We ran GW (G0W0@PBEsol) on 3C-SiC [F-43m, No. 216] (+0.75% uniaxial strain along [110]) and found that its computed energy band gap is 2.17 eV. When unstrained SiC (β (cubic, diamond-type), F-43m) is measured, the band gap is 2.2 eV.
We ran DFT-PBEsol on an ultrathin sheet of Sc2Bi2Se3TeS2 and found that its computed energy band gap is 0.90 eV.
When In4Se3S [P3m1] is calculated with DFT (r2SCAN), the computed energy band gap is 0.87 eV.
When 1T-TiS2 (+2% biaxial strain in the (0001) plane, other dimensions held) is calculated with hybrid DFT (HSE06), the computed energy band gap is 0.74 eV. Experiment gives unstrained TiS2 (C6 (CdI2 type), P-3m1) an optical gap of 0.7 eV (298 K, near-stoichiometric, slightly Ti-rich).
When In4As3Sb [Cm] (-1% biaxial strain in the (001) plane) is calculated with DFT (LDA), the computed energy band gap is 0.00 eV.
We ran hybrid DFT (HSE06) on ZrSn2S3Se3 [P3m1] and found that its computed energy band gap is 0.88 eV.
We ran HSE06@PBE on Ba2InSbO6 [R-3] and found that its computed energy band gap is 2.56 eV.
When Al2InAs3 [Imm2, No. 44] (on the lattice of InAl2P3) is calculated with HSE06@PBE, the computed energy band gap is 1.84 eV.
We ran DFT-PBEsol on Al4P2BiSb [Pmm2, No. 25] (+2.4% uniaxial strain along [010]) (remark: doubtful: the gap is so narrow that the bands may be crossed or inverted) and found that its computed energy band gap is 0.10 eV.
We ran DFT (LDA) on SnPdSc [F-43m, No. 216] (on the lattice of ThPdSn) and found that its computed energy band gap is 0.00 eV.
We ran HSE06+D3(BJ)-ATM on SbGa3Al2N6 [P3m1, No. 156] and found that its computed energy band gap is 0.00 eV.
We ran hybrid DFT (HSE06) on Ga4PAsSb2 [Cm, No. 8] and found that its computed energy band gap is 1.05 eV.
When Pb3S2Se [Immm, No. 71] (-0.75% uniaxial strain along [100]) is calculated with DFT-PBEsol (remark: doubtful: the gap is so narrow that the bands may be crossed or inverted), the computed energy band gap is 0.11 eV.
When HfPtSe4 [P2/m] is calculated with PBE+D3(BJ) (remark: doubtful: the gap is so narrow that the bands may be crossed or inverted), the computed energy band gap is 0.05 eV.
We ran PBE0 on Al2GaScN4 [P3m1, No. 156] (+1.5% biaxial strain in the (0001) plane) and found that its computed energy band gap is 5.06 eV.
When CdPbSSe [R3m, No. 160] (-1% uniaxial strain along [0001]) is calculated with DFT (LDA), the computed energy band gap is 0.43 eV.
We ran DFT (r2SCAN) on MnFe3 [P4/mmm] (+3% biaxial strain in the (100) plane) and found that its computed energy band gap is 0.00 eV.
We ran revPBE on Ga2InScO6 [R3, No. 146] (R3 order with 25% unlike pairs) and found that its computed energy band gap is 2.95 eV.
When NiRuGeSi [Pm, No. 6] (-2% biaxial strain in the (001) plane) is calculated with DFT-PBEsol, the computed energy band gap is 0.00 eV.
When L10 PtFe [P4/mmm, No. 123] (+1.6% biaxial strain in the (001) plane) is calculated with DFT (r2SCAN), the computed energy band gap is 0.00 eV.
We ran HSE06@PBE on HgCd2F6 [P-3m1, No. 164] and found that its computed energy band gap is 3.91 eV.
When RuSnPb2O6 [P4/mmm, No. 123] (at 9 GPa) is calculated with DFT-PBEsol, the computed energy band gap is 0.00 eV.
We ran HSE06@PBE on Ag6CdCl8 [Fm-3m, No. 225] and found that its computed energy band gap is 2.54 eV.
We ran HSE06@PBE on orthorhombic perovskite NbRbO3 and found that its computed energy band gap is 4.02 eV.